At the r2SCAN+rVV10 level, a Cl atom (in Cl4Si2; bonded to Si; one of 4 alike) of reacted Si2Cl6 (split into Cl4Si2 (on O) and 2 × Cl (on Hf)) on hydroxylated monoclinic HfO2(-111), with 2.3 terminal OH, 2.3 bridging OH and 2.3 H2O per nm² (coverage 0.76 per nm²) (remark: other products may be lower) shows a bonded Cl–Si distance of 2.05 Å and a height z (z = 0 at the top heavy atom of the adsorbate-free surface) of 3.5 Å.